Simulation summary

Calculations on NiGeF6 (R-3) with HISS yield an orientationally averaged effective hole mass (harmonic average) of 5.434 m₀ and a maximum spin magnetic moment on a single atom of 1.836 Bohr magnetons.

Calculations on Y2S2Te (P-3m1) with r2SCAN yield an orientationally averaged effective hole mass (harmonic average) of 0.410 m₀.

Calculations on NaRbTa2S4 (P-3m1) with PBEsol yield an orientationally averaged effective hole mass (harmonic average) of 0.464 m₀, a polycrystalline shear modulus in the Voigt-Reuss-Hill approximation of 53.38 GPa, a Hill-averaged Young's modulus of 131.9 GPa, a C11 of 166.6 GPa and a C12 of 51.13 GPa.

With r2SCAN, we obtain for Cs2Ag2HfSe2S2 (C2) an orientationally averaged effective hole mass (harmonic average) of 0.871 m₀, a Γ-point frequency of the computational cell's topmost phonon branch of 356.1 cm⁻¹ and a mixing energy relative to Cs2Ag2HfSe4 and Cs2Ag2HfS4 in the C222 structure of 1.034 meV per atom.

Calculations on AlGaS2Te (Cc) with MS1 (remark: doubtful) yield an orientationally averaged effective hole mass (harmonic average) of 1.930 m₀.

With r2SCAN, we obtain for Sr2AuBiO6 (strontium gold bismuth oxide) (C2/m) an orientationally averaged effective hole mass (harmonic average) of 2.899 m₀.

Calculations on Cs4H3Br (Pmmm) with PBEsol (remark: doubtful) yield an orientationally averaged effective hole mass (harmonic average) of 0.818 m₀.

Calculations on SnWO5 (Cm) with r2SCAN (remark: doubtful) yield an orientationally averaged effective hole mass (harmonic average) of 2.616 m₀.

Calculations on Au2ZnSiS2Se2 (C2) with r2SCAN yield an orientationally averaged effective hole mass (harmonic average) of 0.778 m₀.

With PBEsol, we obtain for Na2CsNbO4 (sodium cesium niobium oxide) (I-42m) (remark: doubtful) an orientationally averaged effective hole mass (harmonic average) of 2.354 m₀.

Calculations on RbCsI2S6 (Pm) with LAK (remark: doubtful) yield an orientationally averaged effective hole mass (harmonic average) of 1.428 m₀.

Calculations on YIn2AlN4 (yttrium indium aluminum nitride) (Pm) with PBEsol yield an orientationally averaged effective hole mass (harmonic average) of 1.524 m₀, a polycrystalline shear modulus in the Voigt-Reuss-Hill approximation of 49.54 GPa, a Hill-averaged Young's modulus of 133.0 GPa, a VRH Poisson's ratio of 0.343 and a longitudinal sound velocity vl (polycrystalline) of 6.002 km s⁻¹.

With PBEsol, we obtain for ThOsH6 (R-3m) (remark: doubtful) an orientationally averaged effective hole mass (harmonic average) of 1.684 m₀.

With LDA, we obtain for MgCdZn4Te6 (P3m1) an orientationally averaged effective hole mass (harmonic average) of 0.260 m₀.

With PBEsol, we obtain for CdIn2Se2Te2 (C2) an orientationally averaged effective hole mass (harmonic average) of 0.154 m₀, a polycrystalline shear modulus in the Voigt-Reuss-Hill approximation of 14.47 GPa, a Hill-averaged Young's modulus of 37.02 GPa, a Γ-point frequency of the computational cell's topmost phonon branch of 195.5 cm⁻¹, a VRH Poisson's ratio of 0.279 and a longitudinal sound velocity vl (polycrystalline) of 2.880 km s⁻¹.

With HSE06, we obtain for SnPb3Se2Te2 (R3m) (remark: doubtful) an orientationally averaged effective hole mass (harmonic average) of 0.102 m₀.

With LDA, we obtain for GaSc2Al3N6 (gallium scandium aluminum nitride) (P3m1) an orientationally averaged effective hole mass (harmonic average) of 0.657 m₀.

With r2SCAN+D3(BJ)-ATM, we obtain for YCuOTe (P4/nmm) (remark: doubtful) an orientationally averaged effective hole mass (harmonic average) of 0.467 m₀.

With r2SCAN, we obtain for Na2Li2SnO4 (sodium lithium tin oxide) (C2/m) (remark: doubtful) an orientationally averaged effective hole mass (harmonic average) of 1.783 m₀.

With r2SCAN, we obtain for Y3Sc2In2N7 (R-3m) an orientationally averaged effective hole mass (harmonic average) of 0.438 m₀.

With r2SCAN+D3(BJ), we obtain for InSbS3 (Cmc2_1) an orientationally averaged effective hole mass (harmonic average) of 0.561 m₀.

Calculations on BiAsS3 (Pmn21) with r2SCAN+D3(BJ) (remark: doubtful) yield an orientationally averaged effective hole mass (harmonic average) of 0.895 m₀.

Calculations on Li2CdI4 (lithium cadmium iodide) (C2/m) with PBEsol yield an orientationally averaged effective hole mass (harmonic average) of 0.991 m₀, a polycrystalline shear modulus in the Voigt-Reuss-Hill approximation of 5.90 GPa, a Hill-averaged Young's modulus of 15.72 GPa, a VRH Poisson's ratio of 0.331 and a longitudinal sound velocity vl (polycrystalline) of 2.256 km s⁻¹.

Calculations on TiGeN2O (Cc) with OFR2 yield an orientationally averaged effective hole mass (harmonic average) of 1.933 m₀ and a mixing energy relative to Ge2N2O and Ti2N2O in the Cmc21 structure of 32.84 meV per atom.

Calculations on InZrF5 (indium zirconium fluoride) (Imm2) with r2SCAN (remark: doubtful) yield an orientationally averaged effective hole mass (harmonic average) of 1.599 m₀.

With TM, we obtain for Ba3Cd3SbAs2H3 (R3) an orientationally averaged effective hole mass (harmonic average) of 0.254 m₀.

Calculations on GeSi3C3Sn (Cm) with HSEsol yield an orientationally averaged effective hole mass (harmonic average) of 0.320 m₀.

Calculations on ZnCd3In2P2N8 (P1) with WC yield an orientationally averaged effective hole mass (harmonic average) of 1.003 m₀.

With r2SCAN, we obtain for MgCd5Se4Te2 (P31m) an orientationally averaged effective hole mass (harmonic average) of 0.314 m₀.

With r2SCAN, we obtain for CdSn4S2Se3 (R3m) an orientationally averaged effective hole mass (harmonic average) of 0.494 m₀.

Calculations on MgPb2SnSe3S (Pm) with HSE06 (remark: doubtful: the gap is so narrow that the bands may be inverted) yield an orientationally averaged effective hole mass (harmonic average) of 0.121 m₀.

With r2SCAN, we obtain for Ca2CN2BrI (Cm) (remark: doubtful) an orientationally averaged effective hole mass (harmonic average) of 0.955 m₀.